Calculations on CS2 (carbon disulphide) (Pbcn) with HSE06+D3 yield a calculated smallest valence-to-conduction band gap at the same k-point of 4.106 eV and a hole effective mass (harmonic mean over directions) of 1.369 m0. Calculations on Pb5H10N2Te2 (C2/c) (at 6 GPa) with sX-LDA yield a calculated smallest valence-to-conduction band gap at the same k-point of 0.927 eV. With DFT (r2SCAN), we obtain for NbTaSc2O8 (P2) (constrained to the Lu2TaNbO8 lattice) a calculated smallest valence-to-conduction band gap at the same k-point of 3.833 eV. Calculations on Nb3TaGa4O16 (C2) with DFT-PBEsol yield a calculated smallest valence-to-conduction band gap at the same k-point of 3.267 eV. Calculations on AuAsO4 (C2/c) with r²SCANh yield a calculated smallest valence-to-conduction band gap at the same k-point of 3.379 eV. Calculations on CdGa2SnAs4 (I-42m) with hybrid DFT (HSE06) yield a calculated smallest valence-to-conduction band gap at the same k-point of 0.567 eV. Calculations on SnGe3Se3Te (Amm2) ((100) biaxial strain, ε = -1%) with r²SCAN0 yield a calculated smallest valence-to-conduction band gap at the same k-point of 1.094 eV and a median energy of optical excitations of 2.555 eV. With TPSSh, we obtain for Hg4Pb2SSe5 (P3m1) (remark: doubtful) a calculated smallest valence-to-conduction band gap at the same k-point of 0.543 eV and a median energy of optical excitations of 4.009 eV.